Computed values

We ran PBEsol at r²SCAN's lattice on the complex formed by O-site C and Hf-site W in hafnium zirconate (HfZrO₄) [Pc] (C1-symmetry defect of charge -1 at a 3-fold coordinated oxygen site, polar orthorhombic structure with alternating (001) layers of hafnium and zirconium) and found that its carbon–tungsten bond distance in the defect center is 1.809 Å.